Calculations on TaTi2C3(10-10) [P-3m1] (10.7 Å thick film) with SevenNet-0 (machine-learned potential) yield a surface energy σ of 3.58 J m⁻².
With GGA-PBEsol, we obtain for CoPdNi2(110) [P4/mmm] (7.3 Å thick film) a surface energy σ of 2.32 J m⁻².
Calculations on TiCu2Al(10-10) [P63/mmc] (7.1 Å thick film) with PET-OMAD-S (machine-learned potential) yield a surface energy σ of 2.33 J m⁻².
Calculations on ilmenite-type CaSnO3(10-11) (4.5 Å thick film) with HSE yield a surface energy σ of 1.00 J m⁻².
With optB88-vdW, we obtain for Ir2Co5(11-20) [R-3m] (5.2 Å thick film) (remark: doubtful: it includes the strain energy of another functional's geometry) a surface energy σ of 2.87 J m⁻².
With r²SCAN, we obtain for the (010) surface of Sc6ZnAl5 [Cmmm] (7.1 Å film) a surface energy σ of 1.44 J m⁻².
With HSE, we obtain for the (100) surface of Mg3WRh4 [I4/mmm] (8.7 Å film) (remark: doubtful: it includes the strain energy of another functional's geometry) a surface energy σ of 1.93 J m⁻².
Calculations on LuIrSn(10-10) [P-62m] (6.4 Å thick film) with GGA-PBEsol yield a surface energy σ of 1.64 J m⁻².
Calculations on the (010) surface of LiSbS [P21/m] (6.5 Å film) with N12 (remark: doubtful: the cells may differ in a second way, such as a distortion that only some of them made, so their differences needn't come from the stated change) yield a surface energy σ of 0.44 J m⁻².
Calculations on Ta4FeZn(101) [P4/mcc] (7.8 Å thick film) with PET-OMat-S (machine-learned potential) yield a surface energy σ of 2.34 J m⁻².
With WC, we obtain for NaBeP(100) [P4/nmm] (11.2 Å thick film) (remark: doubtful: it includes the strain energy of another functional's geometry) a surface energy σ of 0.62 J m⁻².
With r2SCAN+SOC, we obtain for Ca3Mg4La(110) [P4/mmm] (13.8 Å thick film) (remark: doubtful: it includes the strain energy of another functional's geometry) a surface energy σ of 0.68 J m⁻².